Calculated properties

formula	symmetry	case	functional	remark	result
MnFe3PdPt5	Pmm2, No. 25	-	DFT-LDA	not the ground state; doubtful: it includes the strain energy of another functional's geometry	formation energy -0.10 eV/atom
Ta2SiSeTe	P3m1, No. 156	-2% uniaxial strain along [1-100]	r2SCAN+D3(BJ)	-	mean transverse strain 0.496 %
MnO3Cl	Cmc21, No. 36	at 2 GPa	r2SCAN+D3(BJ)	-	volume 15.1 Å³/atom
Ca6SnSiO2	P4/mmm	+2.4% biaxial strain in the (110) plane	PBEsol+D3	-	volume 21.4 Å³/atom
In2SnSTe2	P3m1, No. 156	-	DFT (PBEsol)	-	computed band gap 0.00 eV
MoSn3S6Se2	C2/m, No. 12	at 3 GPa	DFT (PBEsol)	-	volume 21.7 Å³/atom
Rb2LiRhF6	Fm-3m, No. 225	-	DFT-LDA	-	computed band gap 1.85 eV
CoFe7	Fm-3m, No. 225	-	r2SCAN+rVV10	-	formation energy 0.09 eV/atom
In2BiSe	R-3m, No. 166	-	MACE-MPA-0 (machine-learned potential)	-	bulk modulus 38 GPa
LaRu2Zn2C	P4/mmm, No. 123	-	DFT (PBEsol)	-	lowest optical phonon at the zone centre (negative if imaginary) 115.6 cm⁻¹
InBi2Te4	R3m, No. 160	R3m order with 30% unlike pairs	PET-OMat-S (machine-learned potential)	doubtful: it includes the strain energy of another functional's geometry	formation energy -0.23 eV/atom
MnGe (manganese monogermanide)	P213, No. 198	-1% biaxial strain in the (111) plane	SevenNet-0 (machine-learned potential)	-	energy relative to the unstrained cell 1.468 meV/atom; mean in-plane stress, positive in tension -1.762 GPa
Cd3SeTe2	C2/c, No. 15	-	DFT (r2SCAN)	-	density 6.940 g/cm³; mean distance to the nearest neighbour 2.882 Å; lattice constant a 7.315 Å; lattice constant b 12.81 Å; lattice constant c 7.292 Å; β of the conventional cell 109.9 °
Mg6S2SeTe3	P3m1, No. 156	-	DFT (r2SCAN)	-	density 3.271 g/cm³; mean distance to the nearest neighbour 2.568 Å; lattice constant a 4.321 Å; lattice constant c 21.09 Å; mean distance from the Mg site to its 4 nearest neighbours 2.650 Å
C2H2BClF3N	P-1, No. 2	at 0.5 GPa	HSE06+D3(BJ)	-	computed band gap 6.39 eV
Mg4Sn3	Immm, No. 71	at 0.5 GPa	TM	-	density of states within about 0.2 eV of the Fermi level 0.407 states/eV per atom
Pb2GeO4 (lead orthogermanate)	P21/c, No. 14	-	DFT (r2SCAN)	-	formation energy -1.54 eV/atom
Sr2SiO4	I4/mmm	-	DFT (PBEsol)	-	bulk modulus 140 GPa
ZrSnTe4	Cmc21, No. 36	-	mBEEF	-	computed band gap 0.37 eV
KGa6	Pm-3m, No. 221	-	DFT (r2SCAN)	-	volume 30.6 Å³/atom
Co3Pd	Pmmn, No. 59	-	PBEsol+DMFT	-	largest lasting moment of a d shell in the paramagnet 1.071 μB; largest instantaneous moment of a d shell 1.705 μB; mass enhancement of the quasiparticles 2.758
Zr3S3Se2Te	P3m1	-	HSE06+D3(BJ)	doubtful: it includes the strain energy of another functional's geometry	formation energy -1.59 eV/atom
Ba7Sb3N2	I4/mmm	at 4.5 GPa	DFT (r2SCAN)	-	volume 32.1 Å³/atom
Cs2CaSnO4	P-1, No. 2	P-1 order	vdW-DF	doubtful: it includes the strain energy of another functional's geometry	energy relative to the P2/m order -13.55 meV/atom